Ti atom occupying an Pd site in amorphous Pd80Si20, averaged over the different sites by r²SCAN (remark: this method missed its lab check; a learned potential made the glass; sites were chosen for an easy hop of the host's atom) => activation energy of the vacancy hop relative to Pd's own (barrier difference less binding) 0.15 eV
6-atom Ta cluster on clean beta-phase Si3N4(0001), most favorable adsorption geometry found, cluster unreacted with the surface by r²SCAN+rVV10 (remark: this method missed its lab check; an atom lies within the surface; the intact adatom is only metastable; rests on an intact structure that is metastable against reacting with the surface; the surface is metastable, as it has a lower form; the flat form isn't level) => energy to detach one atom as an isolated adatom -1.90 eV
O at an interstitial site in a-InGaZnO4, at a site where it rests at charge 0 as a peroxide ion, with O bonded to Ga at 1.87 Å, Zn at 2.24 Å, and O bonded to Zn at 2.02 Å, Zn at 2.17 Å, In at 2.31 Å by HSE06 (relaxed in HSE06) (remark: a learned potential made the glass; not checked against measurements, and a related check on crystals missed; one site in one model; includes a lasting rearrangement of the glass) => transition level below conduction band (0/-1) 0.70 eV, transition level above valence band (0/-2) 1.70 eV, transition level above valence band (0/-1) 2.03 eV
individual C atom on the (10-10) surface of Ru by transition-state theory on PBEsol (remark: the same calculation in r2SCAN+rVV10 missed its lab check on barriers) => rate per path of hopping in the easiest direction (25 °C) 0.19 s⁻¹, rate per path of hopping in the easiest direction (100 °C) 100 s⁻¹, rate per path of hopping in the easiest direction (250 °C) 130000 s⁻¹, rate per path of hopping in the easiest direction (400 °C) 7e+06 s⁻¹
Nb_Mo in MoSi2(10-11) (hexagonal, Si termination, site depth 4.6 Å) by r²SCAN+rVV10 on rescaled rev-vdW-DF2 geometries (remark: the same calculation in rev-vdW-DF2 missed its lab check on pure metals) => substitution energy (Nb taken from solid Nb, Mo returned to solid Mo) -0.16 eV
NbF5 on the Si-terminated (10-12) surface of NbSi2 precovered with 16.9 Nb/nm², lateral cell area: 1.53 nm² by RPBE//rev-vdW-DF2 (remark: the same calculation in rev-vdW-DF2 missed its lab check on clean surfaces; the surface itself rearranges; an adsorbed state may be short-lived; it may split as it lands; a ligand has nearly left the adsorbed molecule; the layer has a lower arrangement that the search missed; the layer is metastable) => change in adsorption energy from the clean surface (positive if weaker) -4.40 eV
hydroxylated β-Ga2O3(010) surface with 5.8 terminal and 5.8 bridging OH groups per nm², C atom (in C4H10GaO3; bonded to 3 H and C) of the adsorbed product of the step O-GaEt2* + O3 → O-GaEt(CH2CH2-OOOH)* (earlier: GaEt3 binds at O-H and loses Et as C2H6), surface coverage 0.73 nm⁻² by r²SCAN ΔSCF on r²SCAN+rVV10 geometries (remark: not checked against measurements; the product may have lower forms) => core-level C 1s binding-energy shift (relative to C bonded to 3 H and C in gaseous GaEt3) -0.73 eV, initial-state part of the C 1s shift (relative to C bonded to 3 H and C in gaseous GaEt3) 0.33 eV, final-state (screening) part of the C 1s shift (relative to C bonded to 3 H and C in gaseous GaEt3) -1.06 eV
monoclinic ZrO2 (P2_1/c, #14), Nb_Zr-F_i associate, charge +1, spin 1/2, about C1 symmetry, nucleus: Zr with 7 O at 2.05 to 2.28 Å, 4.27 Å from the atom with the most spin by HSE06 (remark: a lower, rearranged state exists; the isotropic part lacks core polarization) => axial ⁹¹Zr hyperfine coupling b (A∥ = a + 2b) -2.55 MHz